second intermediate of Si-Si bond cleavage by F⁻ in water, computed on the Si(SiH3)(OH)2-SiH3 cluster model of silicon, 6 further explicit waters, etchant at 1 mol/L, associative path; at this point: with the bond broken and a new group on the center by ωB97M-V/SMD//B3LYP-D4 => IAO charge on the central Si atom 1.56 e, IAO partial charge of the leaving silicon atom -0.26 e, Wiberg bond order (WBO) of the new silicon–fluorine bond 0.57
second intermediate in the aqueous cleavage of the Si-Ge bond of Si(OH)3-GeH3 (a cluster model of SiGe) by HF with H3O⁺, 3 further explicit waters, etchant at 1 mol/L, its parts already together, associative path; at this point: with the bond broken and a new group on the center by ωB97M-V/SMD//B3LYP-D4 => IAO charge on the central Si atom 2.02 e, IAO partial charge of the leaving germanium atom -0.31 e, Wiberg bond order (WBO) of the new silicon–fluorine bond 0.63
third intermediate in the aqueous cleavage of the Si-Si bond of SiF3-Si(SiH3)(GeH3)2 (a cluster model of SiGe) by HF2⁻, 3 further explicit waters, etchant at 1 mol/L, associative path; at this point: with the bond broken and a new group on the center by ωB97M-V/SMD//B3LYP-D4 => IAO charge on the central Si atom 2.10 e, IAO partial charge of the leaving silicon atom -0.37 e
the third transition state in the aqueous cleavage of the Si-Ge bond of SiH2(OH)-GeH3 (a cluster model of SiGe) by HF2⁻ with NH4⁺, 3 further explicit waters, etchant at 1 mol/L, its parts already together, associative path; at this point: 3 H transfers by ωB97M-V/SMD//B3LYP-D4 => IAO charge on the central Si atom 1.41 e, IAO partial charge of the leaving germanium atom -0.12 e
second intermediate in the aqueous cleavage of the Si-Ge bond of Si(OH)2-Ge on an edge of a ten-atom cage cut from silicon and capped with H, as on a (100) face, with Si elsewhere (a cluster model of SiGe) by HF, 3 further explicit waters, etchant at 1 mol/L, associative path; at this point: with the bond broken and a new group on the center by ωB97M-V/SMD//B3LYP-D4 => IAO charge on the central Si atom 1.62 e, IAO partial charge of the leaving germanium atom -0.47 e, Wiberg bond order (WBO) of the new silicon–fluorine bond 0.62